Within HSE06, the point defect Rh_Al in α-aluminum oxide (#167) (lowest-energy configuration for each charge state) (remark: the supercell may bias an open shell's anisotropy; not checked against measurements) is found to have a formation enthalpy change ΔHf of the defect (q = -1, EF = E_VBM) at -1.5% hydrostatic volumetric strain of 229 meV, a formation enthalpy change ΔHf of the defect (q = -1, EF = E_VBM) at +1.5% hydrostatic volumetric strain of -223 meV, an E_form(ε_biax = -2%) − E_form(ε_biax = 0), (001) plane, q = -1, EF = EV of 401 meV, an E_form(ε_biax = +2%) − E_form(ε_biax = 0), (001) plane, q = -1, EF = EV of -639 meV, a ΔE_form (-1% strain, uniaxial stress ∥ [100], q = -1, EF at VBM, most stable orientation) of 41 meV and a ΔE_form (+1% strain, uniaxial stress ∥ [100], q = -1, EF at VBM, most stable orientation) of -141 meV.
Within HSE06, the point defect F_O in monoclinic hafnia (lowest-energy configuration for each charge state) (remark: not checked against measurements) is found to have a formation enthalpy change ΔHf of the defect (q = -1, EF = E_VBM) at -1.5% hydrostatic volumetric strain of 95 meV, a formation enthalpy change ΔHf of the defect (q = -1, EF = E_VBM) at +1.5% hydrostatic volumetric strain of -71 meV, an E_form(ε_biax = -2%) − E_form(ε_biax = 0), (001) plane, q = -1, EF = EV of 231 meV, an E_form(ε_biax = +2%) − E_form(ε_biax = 0), (001) plane, q = -1, EF = EV of -216 meV, a ΔEf (q = -1, EF = E_VBM) at -1% strain under uniaxial stress along [100] of 90 meV and a ΔEf (q = -1, EF = E_VBM) at +1% strain under uniaxial stress along [100] of -87 meV.
Within HSE06, the point defect C_i in 4H-silicon carbide (lowest-energy configuration for each charge state) (remark: not checked against measurements) is found to have a formation enthalpy change ΔHf of the defect (q = +2, EF = E_VBM) at -1.5% hydrostatic volumetric strain of 244 meV, a formation enthalpy change ΔHf of the defect (q = +2, EF = E_VBM) at +1.5% hydrostatic volumetric strain of -237 meV, an E_form(ε_biax = -2%) − E_form(ε_biax = 0), (001) plane, q = +2, EF = EV of 747 meV, an E_form(ε_biax = +2%) − E_form(ε_biax = 0), (001) plane, q = +2, EF = EV of -455 meV, a ΔE_form (-1% strain, uniaxial stress ∥ [100], q = +2, EF at VBM, most stable orientation) of 210 meV and a ΔE_form (+1% strain, uniaxial stress ∥ [100], q = +2, EF at VBM, most stable orientation) of -80 meV.
Within HSE06, F_O-V_O in monoclinic zirconium dioxide (#14) (lowest-energy configuration for each charge state) (remark: not checked against measurements) is found to have a formation enthalpy change ΔHf of the defect (q = -1, EF = E_VBM) at -1.5% hydrostatic volumetric strain of 32 meV, a formation enthalpy change ΔHf of the defect (q = -1, EF = E_VBM) at +1.5% hydrostatic volumetric strain of -19 meV, an E_form(ε_biax = -2%) − E_form(ε_biax = 0), (001) plane, q = -1, EF = EV of 233 meV, an E_form(ε_biax = +2%) − E_form(ε_biax = 0), (001) plane, q = -1, EF = EV of -232 meV, a ΔEf (q = -1, EF = E_VBM) at -1% strain under uniaxial stress along [100] of 44 meV and a ΔEf (q = -1, EF = E_VBM) at +1% strain under uniaxial stress along [100] of -51 meV.
Within HSE06, a vacancy of Zn in wurtzite ZnO (P63mc) (in its lowest form at each charge) (remark: not checked against measurements) is found to have a change in defect formation energy at -1.5% volumetric strain under hydrostatic deformation, charge state 0 of 54 meV, a change in defect formation energy at +1.5% volumetric strain under hydrostatic deformation, charge state 0 of -74 meV, a formation energy at -2% (001) biaxial strain relative to the unstrained crystal, q = 0 of 28 meV, a formation energy at +2% (001) biaxial strain relative to the unstrained crystal, q = 0 of -134 meV, a change in defect formation energy at -1% strain under uniaxial stress along [100] for charge state 0, most favorable orientation of 6 meV and a change in defect formation energy at +1% strain under uniaxial stress along [100] for charge state 0, most favorable orientation of -20 meV.
The point defect Mg_Si in beta-silicon nitride (#176) (lowest-energy configuration for each charge state) was studied in HSE06 (remark: not checked against measurements), where its formation enthalpy change ΔHf of the defect (q = -2, EF = E_VBM) at -1.5% hydrostatic volumetric strain equals 243 meV, its formation enthalpy change ΔHf of the defect (q = -2, EF = E_VBM) at +1.5% hydrostatic volumetric strain equals -245 meV, its E_form(ε_biax = -2%) − E_form(ε_biax = 0), (001) plane, q = -2, EF = EV equals 389 meV, its E_form(ε_biax = +2%) − E_form(ε_biax = 0), (001) plane, q = -2, EF = EV equals -458 meV, its ΔE_form (-1% strain, uniaxial stress ∥ [100], q = -2, EF at VBM, most stable orientation) equals 13 meV and its ΔE_form (+1% strain, uniaxial stress ∥ [100], q = -2, EF at VBM, most stable orientation) equals -104 meV.
B_Mg-V_Mg in MgO (magnesia) (lowest-energy configuration for each charge state) was studied in HSE06 (remark: not checked against measurements), where its formation enthalpy change ΔHf of the defect (q = +1, EF = E_VBM) at -1.5% hydrostatic volumetric strain equals 77 meV, its formation enthalpy change ΔHf of the defect (q = +1, EF = E_VBM) at +1.5% hydrostatic volumetric strain equals -88 meV, its formation energy shift for q = +1 at EF = EV under -2% in-plane biaxial strain on (001), energetically preferred orientation equals 42 meV, its formation energy shift for q = +1 at EF = EV under +2% in-plane biaxial strain on (001), energetically preferred orientation equals -250 meV, its ΔE_form (-1% strain, uniaxial stress ∥ [110], q = +1, EF at VBM, most stable orientation) equals 7 meV and its ΔE_form (+1% strain, uniaxial stress ∥ [110], q = +1, EF at VBM, most stable orientation) equals -49 meV.
Within HSE06, the point defect Si_Ga in monoclinic InGaZnO4 (IGZO) (#10) (cation-ordered cell, minimum-energy defect configuration for every charge state) (remark: not checked against measurements) is found to have a formation enthalpy change ΔHf of the defect (q = +1, EF = E_VBM) at -1.5% hydrostatic volumetric strain of -15 meV, a formation enthalpy change ΔHf of the defect (q = +1, EF = E_VBM) at +1.5% hydrostatic volumetric strain of 8 meV, an E_form(ε_biax = -2%) − E_form(ε_biax = 0), (001) plane, q = +1, EF = EV of -358 meV, an E_form(ε_biax = +2%) − E_form(ε_biax = 0), (001) plane, q = +1, EF = EV of 300 meV, a ΔEf (q = +1, EF = E_VBM) at -1% strain under uniaxial stress along [100] of -34 meV and a ΔEf (q = +1, EF = E_VBM) at +1% strain under uniaxial stress along [100] of 32 meV.
Within HSE06, N_P-V_P in GaP (gallium(III) phosphide) (lowest-energy configuration for each charge state) (remark: not checked against measurements) is found to have a formation enthalpy change ΔHf of the defect (q = -1, EF = E_VBM) at -1.5% hydrostatic volumetric strain of -352 meV, a formation enthalpy change ΔHf of the defect (q = -1, EF = E_VBM) at +1.5% hydrostatic volumetric strain of 324 meV, a formation energy shift for q = -1 at EF = EV under -2% in-plane biaxial strain on (001), energetically preferred orientation of -1069 meV, a formation energy shift for q = -1 at EF = EV under +2% in-plane biaxial strain on (001), energetically preferred orientation of 130 meV, a ΔE_form (-1% strain, uniaxial stress ∥ [110], q = -1, EF at VBM, most stable orientation) of -290 meV and a ΔE_form (+1% strain, uniaxial stress ∥ [110], q = -1, EF at VBM, most stable orientation) of 23 meV.
Within HSE06, the point defect N_i in cubic C (carbon) (#227) (lowest-energy configuration for each charge state) is found to have a formation enthalpy change ΔHf of the defect (q = -1, EF = E_VBM) at -1.5% hydrostatic volumetric strain of 440 meV, a formation enthalpy change ΔHf of the defect (q = -1, EF = E_VBM) at +1.5% hydrostatic volumetric strain of -429 meV, a formation energy shift for q = -1 at EF = EV under -2% in-plane biaxial strain on (001), energetically preferred orientation of -7 meV, a formation energy shift for q = -1 at EF = EV under +2% in-plane biaxial strain on (001), energetically preferred orientation of -1674 meV, a ΔE_form (-1% strain, uniaxial stress ∥ [110], q = -1, EF at VBM, most stable orientation) of -44 meV and a ΔE_form (+1% strain, uniaxial stress ∥ [110], q = -1, EF at VBM, most stable orientation) of -424 meV.
Be on Ni's site in NiSi2 (Fm-3m) was studied in PBEsol (remark: not checked against measurements), where its formation energy relative to the unstrained crystal at -1.5% hydrostatic volume strain equals 16 meV, its formation energy relative to the unstrained crystal at +1.5% hydrostatic volume strain equals -20 meV, its formation energy shift under -2% in-plane biaxial strain on (001) equals 2 meV, its formation energy shift under +2% in-plane biaxial strain on (001) equals 41 meV, its strain-induced shift in formation energy, uniaxial stress along [100], ε = -1% equals 7 meV and its strain-induced shift in formation energy, uniaxial stress along [100], ε = +1% equals -1 meV.
F_O-V_La in hexagonal lanthana (lowest-energy configuration for each charge state) was studied in HSE06 (remark: not checked against measurements), where its formation enthalpy change ΔHf of the defect (q = -2, EF = E_VBM) at -1.5% hydrostatic volumetric strain equals 82 meV, its formation enthalpy change ΔHf of the defect (q = -2, EF = E_VBM) at +1.5% hydrostatic volumetric strain equals -108 meV, its E_form(ε_biax = -2%) − E_form(ε_biax = 0), (001) plane, q = -2, EF = EV equals 12 meV, its E_form(ε_biax = +2%) − E_form(ε_biax = 0), (001) plane, q = -2, EF = EV equals -402 meV, its ΔE_form (-1% strain, uniaxial stress ∥ [100], q = -2, EF at VBM, most stable orientation) equals -74 meV and its ΔE_form (+1% strain, uniaxial stress ∥ [100], q = -2, EF at VBM, most stable orientation) equals -62 meV.
The point defect Re_Ir in Ir (iridium) was studied in PBEsol (remark: this method missed its lab check), where its formation energy relative to the unstrained crystal at -1.5% hydrostatic volume strain equals 12 meV, its formation energy relative to the unstrained crystal at +1.5% hydrostatic volume strain equals -11 meV, its formation energy shift under -2% in-plane biaxial strain on (111) equals 28 meV, its formation energy shift under +2% in-plane biaxial strain on (111) equals -20 meV, its strain-induced shift in formation energy, uniaxial stress along [100], ε = -1% equals 3 meV and its strain-induced shift in formation energy, uniaxial stress along [100], ε = +1% equals -3 meV.
Within HSE06, interstitial Ni in wurtzite GaN (P63mc) (in its lowest form at each charge) (remark: not checked against measurements) is found to have a change in defect formation energy at -1.5% volumetric strain under hydrostatic deformation, charge state 0 of 242 meV, a change in defect formation energy at +1.5% volumetric strain under hydrostatic deformation, charge state 0 of -238 meV, a formation energy at -2% (001) biaxial strain relative to the unstrained crystal, q = 0 of 508 meV, a formation energy at +2% (001) biaxial strain relative to the unstrained crystal, q = 0 of -504 meV, a change in defect formation energy at -1% strain under uniaxial stress along [100] for charge state 0, most favorable orientation of 62 meV and a change in defect formation energy at +1% strain under uniaxial stress along [100] for charge state 0, most favorable orientation of -117 meV.
B_Al-C_N in AlN (aluminum nitride) (lowest-energy configuration for each charge state) was studied in HSE06 (remark: not checked against measurements), where its formation enthalpy change ΔHf of the defect (q = -1, EF = E_VBM) at -1.5% hydrostatic volumetric strain equals -120 meV, its formation enthalpy change ΔHf of the defect (q = -1, EF = E_VBM) at +1.5% hydrostatic volumetric strain equals 113 meV, its E_form(ε_biax = -2%) − E_form(ε_biax = 0), (001) plane, q = -1, EF = EV equals -51 meV, its E_form(ε_biax = +2%) − E_form(ε_biax = 0), (001) plane, q = -1, EF = EV equals -4 meV, its ΔE_form (-1% strain, uniaxial stress ∥ [100], q = -1, EF at VBM, most stable orientation) equals -9 meV and its ΔE_form (+1% strain, uniaxial stress ∥ [100], q = -1, EF at VBM, most stable orientation) equals -4 meV.
Within HSE06, the point defect Al_Si in Si (silicon) (lowest-energy configuration for each charge state) is found to have a formation enthalpy change ΔHf of the defect (q = -1, EF = E_VBM) at -1.5% hydrostatic volumetric strain of 50 meV, a formation enthalpy change ΔHf of the defect (q = -1, EF = E_VBM) at +1.5% hydrostatic volumetric strain of -50 meV, an E_form(ε_biax = -2%) − E_form(ε_biax = 0), (001) plane, q = -1, EF = EV of -17 meV, an E_form(ε_biax = +2%) − E_form(ε_biax = 0), (001) plane, q = -1, EF = EV of -257 meV, a ΔEf (q = -1, EF = E_VBM) at -1% strain under uniaxial stress along [110] of -55 meV and a ΔEf (q = -1, EF = E_VBM) at +1% strain under uniaxial stress along [110] of -60 meV.
Within HSE06, the point defect Si_Ge in rutile germania (#136) (lowest-energy configuration for each charge state) (remark: not checked against measurements) is found to have a change in defect formation energy at -1.5% volumetric strain under hydrostatic deformation, charge state 0 of -110 meV, a change in defect formation energy at +1.5% volumetric strain under hydrostatic deformation, charge state 0 of 104 meV, a formation energy at -2% (001) biaxial strain relative to the unstrained crystal, q = 0 of -158 meV, a formation energy at +2% (001) biaxial strain relative to the unstrained crystal, q = 0 of 116 meV, a change in defect formation energy at -1% strain under uniaxial stress along [100], charge state 0 of -18 meV and a change in defect formation energy at +1% strain under uniaxial stress along [100], charge state 0 of 19 meV.
Within HSE06, V_Sc-H_i in cubic scandia (lowest-energy configuration for each charge state) (remark: not checked against measurements) is found to have a change in defect formation energy at -1.5% volumetric strain under hydrostatic deformation, charge state 0 of 75 meV, a change in defect formation energy at +1.5% volumetric strain under hydrostatic deformation, charge state 0 of -94 meV, a ΔEf at -2% biaxial strain in the (001) plane, lowest-energy defect orientation, q = 0 of -90 meV, a ΔEf at +2% biaxial strain in the (001) plane, lowest-energy defect orientation, q = 0 of -276 meV, a change in defect formation energy at -1% strain under uniaxial stress along [110] for charge state 0, most favorable orientation of -70 meV and a change in defect formation energy at +1% strain under uniaxial stress along [110] for charge state 0, most favorable orientation of -80 meV.
Within PBEsol, Si on Al's site in L12 Al3Sc (Pm-3m) (remark: not checked against measurements) is found to have a formation energy relative to the unstrained crystal at -1.5% hydrostatic volume strain of -32 meV, a formation energy relative to the unstrained crystal at +1.5% hydrostatic volume strain of 31 meV, a change in defect formation energy at -2% biaxial strain in the (001) plane, most favorable orientation of -105 meV, a change in defect formation energy at +2% biaxial strain in the (001) plane, most favorable orientation of 36 meV, a formation enthalpy change with uniaxial loading along [100] to -1% strain, for the preferred defect orientation of -21 meV and a formation enthalpy change with uniaxial loading along [100] to +1% strain, for the preferred defect orientation of 0 meV.
Within PBEsol, the point defect Au_Ni in MnP-type nickel monosilicide (remark: not checked against measurements) is found to have a formation energy relative to the unstrained crystal at -1.5% hydrostatic volume strain of 163 meV, a formation energy relative to the unstrained crystal at +1.5% hydrostatic volume strain of -156 meV, a formation energy shift under -2% in-plane biaxial strain on (001) of 279 meV, a formation energy shift under +2% in-plane biaxial strain on (001) of -238 meV, a strain-induced shift in formation energy, uniaxial stress along [100], ε = -1% of 36 meV and a strain-induced shift in formation energy, uniaxial stress along [100], ε = +1% of -35 meV.
Within PBEsol, the point defect Si_Mo in alpha-molybdenum disilicide (#139) (remark: not checked against measurements) is found to have a formation energy relative to the unstrained crystal at -1.5% hydrostatic volume strain of 72 meV, a formation energy relative to the unstrained crystal at +1.5% hydrostatic volume strain of -84 meV, a formation energy shift under +2% in-plane biaxial strain on (001) of -464 meV, a strain-induced shift in formation energy, uniaxial stress along [100], ε = -1% of 43 meV and a strain-induced shift in formation energy, uniaxial stress along [100], ε = +1% of -84 meV.
Ag on Ti's site in C54 TiSi2 (Fddd) was studied in PBEsol (remark: not checked against measurements), where its formation energy relative to the unstrained crystal at -1.5% hydrostatic volume strain equals 51 meV, its formation energy relative to the unstrained crystal at +1.5% hydrostatic volume strain equals -53 meV, its formation energy shift under -2% in-plane biaxial strain on (001) equals 23 meV, its formation energy shift under +2% in-plane biaxial strain on (001) equals -123 meV, its strain-induced shift in formation energy, uniaxial stress along [100], ε = -1% equals -12 meV and its strain-induced shift in formation energy, uniaxial stress along [100], ε = +1% equals 2 meV.
Within HSE06, the point defect O_i in alpha-quartz silicon dioxide (lowest-energy configuration for each charge state) (remark: not checked against measurements) is found to have a formation enthalpy change ΔHf of the defect (q = -2, EF = E_VBM) at -1.5% hydrostatic volumetric strain of 89 meV, a formation enthalpy change ΔHf of the defect (q = -2, EF = E_VBM) at +1.5% hydrostatic volumetric strain of -91 meV, an E_form(ε_biax = -2%) − E_form(ε_biax = 0), (001) plane, q = -2, EF = EV of 344 meV, an E_form(ε_biax = +2%) − E_form(ε_biax = 0), (001) plane, q = -2, EF = EV of -362 meV, a ΔE_form (-1% strain, uniaxial stress ∥ [100], q = -2, EF at VBM, most stable orientation) of 73 meV and a ΔE_form (+1% strain, uniaxial stress ∥ [100], q = -2, EF at VBM, most stable orientation) of -109 meV.
The point defect Cr_Au in Au (gold) was studied in PBEsol (remark: this method missed its lab check), where its formation energy relative to the unstrained crystal at -1.5% hydrostatic volume strain equals -38 meV, its formation energy relative to the unstrained crystal at +1.5% hydrostatic volume strain equals 34 meV, its formation energy shift under -2% in-plane biaxial strain on (111) equals -42 meV, its formation energy shift under +2% in-plane biaxial strain on (111) equals 24 meV, its strain-induced shift in formation energy, uniaxial stress along [100], ε = -1% equals -2 meV and its strain-induced shift in formation energy, uniaxial stress along [100], ε = +1% equals 1 meV.
Within HSE06, the point defect H_i in hafnon (hafnium orthosilicate) (lowest-energy configuration for each charge state) (remark: not checked against measurements) is found to have a formation enthalpy change ΔHf of the defect (q = -1, EF = E_VBM) at -1.5% hydrostatic volumetric strain of 59 meV, a formation enthalpy change ΔHf of the defect (q = -1, EF = E_VBM) at +1.5% hydrostatic volumetric strain of -63 meV, an E_form(ε_biax = -2%) − E_form(ε_biax = 0), (001) plane, q = -1, EF = EV of -44 meV, an E_form(ε_biax = +2%) − E_form(ε_biax = 0), (001) plane, q = -1, EF = EV of 27 meV, a ΔE_form (-1% strain, uniaxial stress ∥ [100], q = -1, EF at VBM, most stable orientation) of -34 meV and a ΔE_form (+1% strain, uniaxial stress ∥ [100], q = -1, EF at VBM, most stable orientation) of -14 meV.
Cu_Ga-H_i in GaAs (gallium(III) arsenide) (lowest-energy configuration for each charge state) was studied in HSE06, where its formation enthalpy change ΔHf of the defect (q = -1, EF = E_VBM) at -1.5% hydrostatic volumetric strain equals 39 meV, its formation enthalpy change ΔHf of the defect (q = -1, EF = E_VBM) at +1.5% hydrostatic volumetric strain equals -40 meV, its formation energy shift for q = -1 at EF = EV under -2% in-plane biaxial strain on (001), energetically preferred orientation equals -39 meV, its formation energy shift for q = -1 at EF = EV under +2% in-plane biaxial strain on (001), energetically preferred orientation equals -213 meV, its ΔE_form (-1% strain, uniaxial stress ∥ [110], q = -1, EF at VBM, most stable orientation) equals -45 meV and its ΔE_form (+1% strain, uniaxial stress ∥ [110], q = -1, EF at VBM, most stable orientation) equals -53 meV.
Within PBEsol, the point defect Au_Ti in rock-salt titanium monocarbide (remark: not checked against measurements) is found to have a formation energy relative to the unstrained crystal at -1.5% hydrostatic volume strain of 84 meV, a formation energy relative to the unstrained crystal at +1.5% hydrostatic volume strain of -82 meV, a formation energy shift under -2% in-plane biaxial strain on (001) of 194 meV, a formation energy shift under +2% in-plane biaxial strain on (001) of -155 meV, a strain-induced shift in formation energy, uniaxial stress along [100], ε = -1% of 38 meV and a strain-induced shift in formation energy, uniaxial stress along [100], ε = +1% of -33 meV.
The point defect Cu_Hf in monoclinic HfZrO4 (HZO) (#7) (atomically ordered alloy, global-minimum geometry for each charge state q) was studied in HSE06 (remark: the supercell may bias an open shell's anisotropy; not checked against measurements), where its formation enthalpy change ΔHf of the defect (q = -2, EF = E_VBM) at -1.5% hydrostatic volumetric strain equals 28 meV, its formation enthalpy change ΔHf of the defect (q = -2, EF = E_VBM) at +1.5% hydrostatic volumetric strain equals -30 meV, its E_form(ε_biax = -2%) − E_form(ε_biax = 0), (001) plane, q = -2, EF = EV equals -111 meV, its E_form(ε_biax = +2%) − E_form(ε_biax = 0), (001) plane, q = -2, EF = EV equals 20 meV, its ΔEf (q = -2, EF = E_VBM) at -1% strain under uniaxial stress along [100] equals -39 meV and its ΔEf (q = -2, EF = E_VBM) at +1% strain under uniaxial stress along [100] equals 30 meV.
Within HSE06, N_O-H_i in C-type yttria (lowest-energy configuration for each charge state) (remark: the pair may not be bound; the supercell may bias an open shell's anisotropy; not checked against measurements) is found to have a formation enthalpy change ΔHf of the defect (q = +3, EF = E_VBM) at -1.5% hydrostatic volumetric strain of 140 meV, a formation enthalpy change ΔHf of the defect (q = +3, EF = E_VBM) at +1.5% hydrostatic volumetric strain of -145 meV, a formation energy shift for q = +3 at EF = EV under -2% in-plane biaxial strain on (001), energetically preferred orientation of 71 meV, a formation energy shift for q = +3 at EF = EV under +2% in-plane biaxial strain on (001), energetically preferred orientation of -223 meV, a ΔE_form (-1% strain, uniaxial stress ∥ [110], q = +3, EF at VBM, most stable orientation) of -10 meV and a ΔE_form (+1% strain, uniaxial stress ∥ [110], q = +3, EF at VBM, most stable orientation) of -71 meV.
Within PBEsol, the point defect Sn_Co in fluorite-type cobalt disilicide (#225) (remark: not checked against measurements) is found to have a formation energy relative to the unstrained crystal at -1.5% hydrostatic volume strain of 366 meV, a formation energy relative to the unstrained crystal at +1.5% hydrostatic volume strain of -356 meV, a formation energy shift under -2% in-plane biaxial strain on (001) of 362 meV, a formation energy shift under +2% in-plane biaxial strain on (001) of -403 meV, a strain-induced shift in formation energy, uniaxial stress along [100], ε = -1% of 55 meV and a strain-induced shift in formation energy, uniaxial stress along [100], ε = +1% of -60 meV.
Within HSE06, the point defect Ti_Ga in CuAu-I ordered GaInAs2 (atomically ordered alloy, global-minimum geometry for each charge state q) (remark: not checked against measurements) is found to have a formation enthalpy change ΔHf of the defect (q = +1, EF = E_VBM) at -1.5% hydrostatic volumetric strain of 26 meV, a formation enthalpy change ΔHf of the defect (q = +1, EF = E_VBM) at +1.5% hydrostatic volumetric strain of -25 meV, an E_form(ε_biax = -2%) − E_form(ε_biax = 0), (001) plane, q = +1, EF = EV of 133 meV, an E_form(ε_biax = +2%) − E_form(ε_biax = 0), (001) plane, q = +1, EF = EV of -100 meV, a ΔE_form (-1% strain, uniaxial stress ∥ [100] of tetragonal cell, q = +1, EF at VBM) of 70 meV and a ΔE_form (+1% strain, uniaxial stress ∥ [100] of tetragonal cell, q = +1, EF at VBM) of 1 meV.
Si on N's site in rock-salt TiN (Fm-3m) was studied in PBEsol (remark: not checked against measurements), where its formation energy relative to the unstrained crystal at -1.5% hydrostatic volume strain equals 340 meV, its formation energy relative to the unstrained crystal at +1.5% hydrostatic volume strain equals -332 meV, its formation energy shift under -2% in-plane biaxial strain on (001) equals 764 meV, its formation energy shift under +2% in-plane biaxial strain on (001) equals -669 meV, its strain-induced shift in formation energy, uniaxial stress along [100], ε = -1% equals 156 meV and its strain-induced shift in formation energy, uniaxial stress along [100], ε = +1% equals -143 meV.